α-cristobalite SiO2(101) with 4.9 Si-H per nm² and adsorbed SiH4, molecular adsorption, coverage 0.61 nm⁻²; r²SCAN+rVV10; closest-contact distance between adsorbate Si and surface O atoms not bonded to each other: 3.36 angstrom; largest Si-H bond length change upon adsorption: 0.002 angstrom
SiH2Cl2 precursor or reactant on an unpassivated α-MoO3(010) surface, molecular adsorption, coverage 0.77 nm⁻²; r²SCAN+rVV10 (remark: at best metastable, as a reacted form is lower in r2SCAN+rVV10); closest-contact distance between adsorbate Si and surface O atoms not bonded to each other: 3.16 angstrom; largest Si-Cl bond length change upon adsorption: 0.006 angstrom; largest Si-H bond length change upon adsorption: -0.002 angstrom